First-principles data

With RPBE//r2SCAN+rVV10, we obtain for a rearranged form of amorphous SiO2 with OH, after adsorbing 5.5 HF per nm² (1.45 nm² cell) (remark: a rebuilt layer, which a real surface needn't reach; one patch of a glass that a learned potential made) a shift of the vacuum level from the unmodified surface (against the potential deep in the slab) of 0.62 eV.
Calculations on initially unpassivated GaAs(110) with chlorine adsorbed to an areal density of 8.9 atoms/nm² (1.35 nm² slab cell) with RPBE//r2SCAN+rVV10 (remark: a rebuilt layer, which a real surface needn't reach; r2SCAN+rVV10 missed its lab check on level shifts) yield a shift of the vacuum level from the unmodified surface (against the potential deep in the slab) of 1.35 eV.